Task: estimate the DFT-r2SCAN result for ordered Zr0.5Hf0.5S2 (P4/mmm) (remark: doubtful: it includes the strain energy of another functional's geometry).
Answer: ΔEf -1.47 eV per atom

Q: What does PET-OMat-S (machine-learned potential) give for TiSi4C5 (I-4m2)?
A: The ΔEf is -0.17 eV per atom.

Task: estimate the MACE-MPA-0 (machine-learned potential) result for MgGe2O4 (Imma).
Answer: ΔEf -1.91 eV per atom

Task: estimate the optB86b-vdW result for ZrTa (P-3m1).
Answer: ΔEf 0.24 eV per atom

Task: estimate the PBE+U result for NiZnZrO4 (C2).
Answer: ΔEf -2.37 eV per atom

Q: What does MACE-MPA-0 (machine-learned potential) give for AuGaSe2 (P3m1)?
A: The ΔEf is -0.26 eV per atom.

Q: What does DFT-PBE give for ZnAl6SiN8 (Pm)?
A: The ΔEf is -1.20 eV per atom.

Task: estimate the SevenNet-l3i5 (machine-learned potential) result for Pb2HfTiO6 (R3m).
Answer: ΔEf -2.43 eV per atom

Q: What does MACE-MPA-0 (machine-learned potential) give for VPtS4 (P2/m) (remark: doubtful: it includes the strain energy of another functional's geometry)?
A: The ΔEf is -0.47 eV per atom.

Q: What does DFT-PBE give for ZrWMo2N4 (P-3m1)?
A: The ΔEf is -0.57 eV per atom.

Task: estimate the PET-OMat-S (machine-learned potential) result for HgVAl4Se8 (F-43m).
Answer: ΔEf -0.64 eV per atom

Q: What does DFT-PBEsol give for WGeSn (C2/m)?
A: The ΔEf is 0.19 eV per atom.

Q: What does PET-MAD-S 1.6 (machine-learned potential) give for Sr2Ag2AsSb (P-6m2)?
A: The ΔEf is -0.89 eV per atom.

Task: estimate the DFT-PBEsol result for WVO4 (Cmmm) (remark: doubtful: it includes the strain energy of another functional's geometry).
Answer: ΔEf -2.19 eV per atom

Task: estimate the DFT (LDA) result for ordered MoS1.5Te0.5 (Imm2) (remark: doubtful: it includes the strain energy of another functional's geometry).
Answer: ΔEf -0.98 eV per atom

Task: estimate the revPBE result for CaCdPb (P-62m) (remark: doubtful: it includes the strain energy of another functional's geometry).
Answer: ΔEf -0.33 eV per atom

Q: What does DFT-r2SCAN give for IrNi3Cu2Al4 (P3m1) (remark: doubtful: it includes the strain energy of another functional's geometry)?
A: The ΔEf is -0.41 eV per atom.

Q: What does DFT (LDA) give for ordered In0.375Al0.625P (P3m1) (remark: doubtful: it includes the strain energy of another functional's geometry)?
A: The ΔEf is -0.43 eV per atom.

Q: What does WC give for Mo6C5 (C2/m)?
A: The ΔEf is -0.05 eV per atom.

Q: What does DFT-PBE give for HfVN2 (P-6m2) (remark: doubtful: it includes the strain energy of another functional's geometry)?
A: The ΔEf is -1.21 eV per atom.

Task: estimate the TPSS result for Li4AgInGe2 (R-3m) (remark: doubtful: it includes the strain energy of another functional's geometry).
Answer: ΔEf -0.24 eV per atom

Q: What does PBE+U give for AgCu2CrO4 (C2/c)?
A: The ΔEf is -1.08 eV per atom.

Q: What does DFT-PBE give for vanadium dioxide (I4/m)?
A: The ΔEf is -2.33 eV per atom.
When VO2 (P21/c) is measured, the formation enthalpy is -717.6 kJ/mol (298.15 K).

Q: What does optB88-vdW give for In5AlSb6 (P3m1)?
A: The ΔEf is -0.12 eV per atom.